Q: What does HSE06 give for Ba2CdIn (space group Fm-3m) (on the lattice of Ba2ZnIn)?
A: The density of states within about 0.2 eV of the Fermi energy is 0.729 states/eV per atom and the ⟨v_F⟩ is 4.993 10⁵ m/s.

Task: estimate the optB86b-vdW result for Ta3Nb4 (space group I4/mmm) (ε_biax = +1.5% in the (110) plane).
Answer: density of states within about 0.2 eV of the Fermi energy 1.526 states/eV per atom